Calculated properties

Formula, Space group, System, Functional, Remark, Specific surface energy [J/m2]
(1 0 0) tetragonal ScGeTe surface, P4/nmm, 9.6 Å film, AM05, doubtful: it includes the strain energy of another functional's geometry, 1.05
(1 0 0) tetragonal Zr2TiSi2 surface, P4/mbm, 10.2 Å film, LDA, doubtful: it includes the strain energy of another functional's geometry, 2.65
(0 0 1) monoclinic CeRuSn surface, C2/m, 14.4 Å film, HSE, doubtful: it includes the strain energy of another functional's geometry, 1.16
Sr3BeN2O, P4/mmm, "(110) surface, 5.3 Å film", r²SCAN, -, 0.59
(0 0 1) cryolite-type sodium hexafluoroscandate surface, -, 16.2 Å film, r²SCAN-L, doubtful: it includes the strain energy of another functional's geometry, 0.49
(1 0 0) tetragonal V8Ni surface, I4/mmm, 13.0 Å film, r²SCAN, "doubtful: the cells may be in different spin or electronic states, so their differences needn't come from the stated change", 2.70
hexagonal lithium sulphide (Li2S), P6_3/mmc, "(11-20)-oriented surface, 9.7 Å film", GGA-PBEsol, -, 0.51
(1 1 0) tetragonal Ti2MoNi surface, P4/mmm, 8.7 Å film, SevenNet-l3i5 (machine-learned potential), -, 1.74
PdSn, Pnma, "(110) surface, 9.9 Å film", GGA-PBEsol, -, 1.28
(1 0 1) tetragonal Cr2CoB2 surface, P4/mbm, 7.8 Å film, r²SCAN, -, 3.34
(0 1 0) monoclinic Sr2ZnPBi surface, P2_1/m, 8.9 Å film, SevenNet-0+D3(BJ) (machine-learned potential), -, 0.82
(11-20) rhombohedral LiDySe2 surface, R-3m, 4.0 Å film, GGA-PBEsol, -, 0.68
Ba3RuN3, P63/m, "(0001) surface, 10.9 Å film", HSE, doubtful: it includes the strain energy of another functional's geometry, 0.44
RhCo5Ni, R3m, "(11-20) surface, 6.3 Å film", r²SCAN, -, 2.40
(1 0 0) monoclinic Ag2Al2SSe3 surface, C2, 10.8 Å film, SCAN, doubtful: it includes the strain energy of another functional's geometry, 0.77
(1 1 0) tetragonal Ca2LaY surface, P4mm, 10.5 Å film, MS-PBEl, doubtful: it includes the strain energy of another functional's geometry, 0.62
(1 0 0) orthorhombic Ag2TlAsS4 surface, I222, 10.0 Å film, LDA, doubtful: this method may have relaxed the cell to another structure than the given one, 0.28
(1 0 0) tetragonal Rh3Al surface, I4/mmm, 7.6 Å film, optB86b-vdW, doubtful: it includes the strain energy of another functional's geometry, 2.60
(1 0 0) tetragonal RbNbAsO5Cl surface, P4/nmm, 6.7 Å film, HSE, -, 0.35
(1 1 0) tetragonal Mn4FePtNi4 surface, P4/m, 4.7 Å film, r²SCAN, -, 2.00
(1 1 0) tetragonal YScAgCu surface, P4mm, 4.8 Å film, r²SCAN+SOC, doubtful: it includes the strain energy of another functional's geometry, 1.15
(1 0 0) monoclinic Zr3Ta2C5 surface, C2/m, 14.0 Å film, HSEsol, doubtful: it includes the strain energy of another functional's geometry, 4.64
(1 1 0) monoclinic V9Mo2 surface, C2/m, 7.9 Å film, HISS, doubtful: it includes the strain energy of another functional's geometry, 2.92
BeHg3Te4, I-42m, "(100) surface, 9.4 Å film", PET-OMAD-S (machine-learned potential), -, 0.44